DFT results

Crystal & System & Functional & Remark & Bader electron transfer from the defect to the bottom electrode atoms & Number of electrons donated by the defect to the top electrode's own atoms (Bader analysis) & Bader charge of the moved O [e] & Depth of the moved O past the electrode's first metal plane [Å] \\
\hline
short-circuited Ir(110)/Hf0.5Zr0.5O2(001)/Ir(110) capacitor with a polar Pca2_1 film & 8 cation planes thick, ordered alloy, fcc Ir strained to fit the film, abrupt single-domain model, polarization counted from cubic fluorite, polarized from bottom to top, with one O moved from the film's outermost layer into the electrode at the bottom interface, one per 79 Å², neutral cell & r²SCAN+rVV10 & not checked against measurements & 0.07 & -0.05 & -0.86 & 2.43 \\